{"compound": "tetragonal O6 Re1 Sr2 Zn1", "space_group": "I4/m", "method": "r2SCAN", "maximum local magnetic moment [μB]": 0.45, "magnetization [T]": 0.09, "absolute spin polarisation at the Fermi level [%]": 100, "FM stabilisation energy against the most favourable competing order [meV per magnetic atom]": 5}